DFT results

| Compound | Symmetry | Functional | Density [g/cm³] | Energy above competing phases [meV/atom] | States at Fermi level [per eV per atom] |
|---|---|---|---|---|---|
| MnAgSbO4F2 | P-1, triclinic | r2SCAN+U+rVV10 | 6.27 | -6 | 0.05 |